Simulation summary

Task: estimate the rVV10 result for substitutional Zn on the S site (site 2 of 3) in HfS3 (hafnium trisulfide) (space group P21/m, monoclinic) (1 in 24).
Answer: substitution energy 0.87 eV